Computed values

| formula | case | theory | Mo-C bond length in the transition state (breaking bond) [angstrom] | magnitude of the TS imaginary frequency with the slab atoms held fixed [cm⁻¹] | net adsorbate charge at the transition state from Bader analysis [e] | ΔZPE‡ (forward) [eV] |
|---|---|---|---|---|---|---|
| reaction Mo(CH2CHCH2)Cp(CO)2* → Mo(CH2CHCH2)Cp(CO)* + CO* on Mo(110) precovered with 1.1 (Cp) per nm² | lateral cell area: 1.75 nm² | rev-vdW-DF2 | 2.81 | 154 | -2.87 | 0.00 |
| the reaction Mo(CO)4* → Mo(CO)3* + CO* on Si-terminated tetragonal MoSi2(112) | - | rev-vdW-DF2 | 2.63 | 103 | -0.64 | -0.01 |